Computed values

Within r2SCAN, the Y-Sc-Pd-Al compound YScPd<sub>2</sub>Al<sub>4</sub> (Amm2) is found to have a plasma energy ħω_p of 3.76 eV, a root mean square (RMS) electron velocity on the Fermi surface of 4.71 ×10⁵ m/s, a ρλ of 18.0 ×10⁻¹⁶ Ω m², a lowest Drude plasma frequency of 2.82 eV, a highest plasma frequency ω<sub>p</sub> in any direction of 4.54 eV and a best-axis ρλ of 12.9 ×10⁻¹⁶ Ω m².

the magnesium hafnium arsenide MgHfAs<sub>2</sub> (R-3m) was studied in r2SCAN, where its plasma energy ħω_p equals 2.41 eV, its root mean square (RMS) electron velocity on the Fermi surface equals 5.55 ×10⁵ m/s, its ρλ equals 48.4 ×10⁻¹⁶ Ω m², its lowest Drude plasma frequency equals 2.07 eV, its highest plasma frequency ω<sub>p</sub> in any direction equals 2.56 eV and its best-axis ρλ equals 43.9 ×10⁻¹⁶ Ω m².

Within r2SCAN, the lanthanum platinum germanide LaPt<sub>2</sub>Ge<sub>2</sub> (P4/nmm) is found to have a plasma energy ħω_p of 4.48 eV, a root mean square (RMS) electron velocity on the Fermi surface of 5.40 ×10⁵ m/s, a ρλ of 14.0 ×10⁻¹⁶ Ω m², a lowest Drude plasma frequency of 2.10 eV, a highest plasma frequency ω<sub>p</sub> in any direction of 5.28 eV and a best-axis ρλ of 10.2 ×10⁻¹⁶ Ω m².

Within r2SCAN, the In-Ga-Sn compound InGa<sub>6</sub>Sn<sub>2</sub> (C2/m) is found to have a plasma energy ħω_p of 5.39 eV, a root mean square (RMS) electron velocity on the Fermi surface of 8.47 ×10⁵ m/s, a ρλ of 15.4 ×10⁻¹⁶ Ω m², a lowest Drude plasma frequency of 4.66 eV, a highest plasma frequency ω<sub>p</sub> in any direction of 6.45 eV and a best-axis ρλ of 11.4 ×10⁻¹⁶ Ω m².

the Ni-Ir compound NiIr<sub>5</sub> (Cmmm) was studied in r2SCAN, where its plasma energy ħω_p equals 6.31 eV, its root mean square (RMS) electron velocity on the Fermi surface equals 4.52 ×10⁵ m/s, its ρλ equals 6.26 ×10⁻¹⁶ Ω m², its lowest Drude plasma frequency equals 5.50 eV, its highest plasma frequency ω<sub>p</sub> in any direction equals 6.87 eV and its best-axis ρλ equals 5.42 ×10⁻¹⁶ Ω m².

Within r2SCAN, the Ru-V-Ga compound Ru<sub>2</sub>VGa (P4/mmm) is found to have a plasma energy ħω_p of 4.08 eV, a root mean square (RMS) electron velocity on the Fermi surface of 4.21 ×10⁵ m/s, a ρλ of 14.9 ×10⁻¹⁶ Ω m², a lowest Drude plasma frequency of 2.53 eV, a highest plasma frequency ω<sub>p</sub> in any direction of 4.66 eV and a best-axis ρλ of 11.7 ×10⁻¹⁶ Ω m².

the Ba-Pt-Cu-Zn compound BaPtCuZn (R3m) was studied in r2SCAN, where its plasma energy ħω_p equals 4.17 eV, its root mean square (RMS) electron velocity on the Fermi surface equals 6.12 ×10⁵ m/s, its ρλ equals 19.8 ×10⁻¹⁶ Ω m², its lowest Drude plasma frequency equals 2.33 eV, its highest plasma frequency ω<sub>p</sub> in any direction equals 4.83 eV and its best-axis ρλ equals 15.8 ×10⁻¹⁶ Ω m².

the zirconium vanadium nickel phosphide Zr<sub>4</sub>VNi<sub>4</sub>P<sub>4</sub> (I4/m) was studied in r2SCAN, where its plasma energy ħω_p equals 2.57 eV, its root mean square (RMS) electron velocity on the Fermi surface equals 2.30 ×10⁵ m/s, its ρλ equals 18.7 ×10⁻¹⁶ Ω m², its lowest Drude plasma frequency equals 2.40 eV, its highest plasma frequency ω<sub>p</sub> in any direction equals 2.89 eV and its best-axis ρλ equals 15.5 ×10⁻¹⁶ Ω m².

Within r2SCAN, the uranium aluminum carbide UAl<sub>3</sub>C<sub>3</sub> (P6<sub>3</sub>/mmc) is found to have a plasma energy ħω_p of 2.32 eV, a root mean square (RMS) electron velocity on the Fermi surface of 3.77 ×10⁵ m/s, a ρλ of 35.7 ×10⁻¹⁶ Ω m², a lowest Drude plasma frequency of 0.17 eV, a highest plasma frequency ω<sub>p</sub> in any direction of 2.83 eV and a best-axis ρλ of 23.9 ×10⁻¹⁶ Ω m².

Within r2SCAN, Sc2AgIn (P4/mmm) is found to have a plasma energy ħω_p of 3.77 eV, a root mean square (RMS) electron velocity on the Fermi surface of 4.00 ×10⁵ m/s, a ρλ of 15.0 ×10⁻¹⁶ Ω m², a lowest Drude plasma frequency of 3.56 eV, a highest plasma frequency ω<sub>p</sub> in any direction of 3.88 eV and a best-axis ρλ of 14.6 ×10⁻¹⁶ Ω m².

the Sr-Rh-Cu-Bi compound Sr<sub>2</sub>Rh<sub>3</sub>CuBi<sub>4</sub> (P-4m2) was studied in r2SCAN+rVV10, where its plasma energy ħω_p equals 3.99 eV, its root mean square (RMS) electron velocity on the Fermi surface equals 4.79 ×10⁵ m/s, its ρλ equals 15.8 ×10⁻¹⁶ Ω m², its lowest Drude plasma frequency equals 2.84 eV, its highest plasma frequency ω<sub>p</sub> in any direction equals 4.45 eV and its best-axis ρλ equals 12.9 ×10⁻¹⁶ Ω m².

the zirconium titanium oxide Zr<sub>3</sub>TiO (Pm-3m) was studied in r2SCAN, where its plasma energy ħω_p equals 4.27 eV, its root mean square (RMS) electron velocity on the Fermi surface equals 3.96 ×10⁵ m/s and its ρλ equals 10.9 ×10⁻¹⁶ Ω m².

Ta6NbRu5 (Immm) was studied in r2SCAN, where its plasma energy ħω_p equals 3.69 eV, its root mean square (RMS) electron velocity on the Fermi surface equals 3.49 ×10⁵ m/s, its ρλ equals 13.6 ×10⁻¹⁶ Ω m², its lowest Drude plasma frequency equals 3.12 eV, its highest plasma frequency ω<sub>p</sub> in any direction equals 4.46 eV and its best-axis ρλ equals 9.12 ×10⁻¹⁶ Ω m².

Zr6N5 (C2/m) was studied in r2SCAN, where its plasma energy ħω_p equals 3.74 eV, its root mean square (RMS) electron velocity on the Fermi surface equals 4.38 ×10⁵ m/s, its ρλ equals 16.7 ×10⁻¹⁶ Ω m², its lowest Drude plasma frequency equals 3.21 eV, its highest plasma frequency ω<sub>p</sub> in any direction equals 4.01 eV and its best-axis ρλ equals 14.8 ×10⁻¹⁶ Ω m².

Within r2SCAN, the Y-Zn compound YZn<sub>3</sub> (Cmcm) is found to have a plasma energy ħω_p of 4.30 eV, a root mean square (RMS) electron velocity on the Fermi surface of 5.23 ×10⁵ m/s, a ρλ of 14.6 ×10⁻¹⁶ Ω m², a lowest Drude plasma frequency of 3.88 eV, a highest plasma frequency ω<sub>p</sub> in any direction of 4.53 eV and a best-axis ρλ of 13.4 ×10⁻¹⁶ Ω m².

Within r2SCAN, the magnesium gold germanide Mg<sub>5</sub>Au<sub>2</sub>Ge (Pbam) is found to have a plasma energy ħω_p of 4.92 eV, a root mean square (RMS) electron velocity on the Fermi surface of 7.99 ×10⁵ m/s, a ρλ of 17.0 ×10⁻¹⁶ Ω m², a lowest Drude plasma frequency of 4.30 eV, a highest plasma frequency ω<sub>p</sub> in any direction of 5.27 eV and a best-axis ρλ of 15.0 ×10⁻¹⁶ Ω m².

Within r2SCAN, the Sc-Pd-Pt-In compound Sc<sub>3</sub>PdPt<sub>2</sub>In<sub>3</sub> (P-62m) is found to have a plasma energy ħω_p of 3.79 eV, a root mean square (RMS) electron velocity on the Fermi surface of 4.03 ×10⁵ m/s, a ρλ of 15.4 ×10⁻¹⁶ Ω m², a lowest Drude plasma frequency of 2.94 eV, a highest plasma frequency ω<sub>p</sub> in any direction of 5.07 eV and a best-axis ρλ of 8.69 ×10⁻¹⁶ Ω m².

the calcium lanthanum magnesium nitride CaLa<sub>2</sub>MgN (P4/mmm) was studied in r2SCAN+rVV10, where its plasma energy ħω_p equals 3.21 eV, its root mean square (RMS) electron velocity on the Fermi surface equals 3.55 ×10⁵ m/s, its ρλ equals 17.7 ×10⁻¹⁶ Ω m², its lowest Drude plasma frequency equals 3.10 eV, its highest plasma frequency ω<sub>p</sub> in any direction equals 3.41 eV and its best-axis ρλ equals 17.6 ×10⁻¹⁶ Ω m².

the Ni-Rh-Pt compound Ni<sub>4</sub>Rh<sub>4</sub>Pt (I4/mmm) was studied in r2SCAN, where its plasma energy ħω_p equals 5.10 eV, its root mean square (RMS) electron velocity on the Fermi surface equals 4.07 ×10⁵ m/s, its ρλ equals 9.26 ×10⁻¹⁶ Ω m², its lowest Drude plasma frequency equals 5.01 eV, its highest plasma frequency ω<sub>p</sub> in any direction equals 5.27 eV and its best-axis ρλ equals 8.02 ×10⁻¹⁶ Ω m².

Within r2SCAN, Sc4PdSnO (Cmcm) is found to have a plasma energy ħω_p of 1.29 eV, a root mean square (RMS) electron velocity on the Fermi surface of 1.73 ×10⁵ m/s, a ρλ of 56.8 ×10⁻¹⁶ Ω m², a lowest Drude plasma frequency of 0.91 eV, a highest plasma frequency ω<sub>p</sub> in any direction of 1.50 eV and a best-axis ρλ of 43.0 ×10⁻¹⁶ Ω m².

Within r2SCAN, the Ir-Pt compound Ir<sub>5</sub>Pt (P4/mmm) is found to have a plasma energy ħω_p of 8.33 eV, a root mean square (RMS) electron velocity on the Fermi surface of 6.09 ×10⁵ m/s, a ρλ of 4.64 ×10⁻¹⁶ Ω m², a lowest Drude plasma frequency of 7.42 eV, a highest plasma frequency ω<sub>p</sub> in any direction of 8.75 eV and a best-axis ρλ of 4.16 ×10⁻¹⁶ Ω m².

the Sc-Cu-Zn compound ScCu<sub>3</sub>Zn<sub>6</sub> (P2<sub>1</sub>/c) was studied in r2SCAN, where its plasma energy ħω_p equals 4.63 eV, its root mean square (RMS) electron velocity on the Fermi surface equals 5.80 ×10⁵ m/s, its ρλ equals 14.2 ×10⁻¹⁶ Ω m², its lowest Drude plasma frequency equals 4.28 eV, its highest plasma frequency ω<sub>p</sub> in any direction equals 5.02 eV and its best-axis ρλ equals 12.5 ×10⁻¹⁶ Ω m².

the Y-Ru-Cu compound Y<sub>8</sub>RuCu<sub>2</sub> (C2/m) was studied in r2SCAN, where its plasma energy ħω_p equals 1.89 eV, its root mean square (RMS) electron velocity on the Fermi surface equals 2.37 ×10⁵ m/s, its ρλ equals 34.3 ×10⁻¹⁶ Ω m², its lowest Drude plasma frequency equals 1.61 eV, its highest plasma frequency ω<sub>p</sub> in any direction equals 2.26 eV and its best-axis ρλ equals 24.1 ×10⁻¹⁶ Ω m².

Within r2SCAN, RhPd2Bi (P4/mmm) is found to have a plasma energy ħω_p of 2.62 eV, a root mean square (RMS) electron velocity on the Fermi surface of 3.67 ×10⁵ m/s, a ρλ of 27.4 ×10⁻¹⁶ Ω m², a lowest Drude plasma frequency of 2.53 eV, a highest plasma frequency ω<sub>p</sub> in any direction of 2.66 eV and a best-axis ρλ of 26.5 ×10⁻¹⁶ Ω m².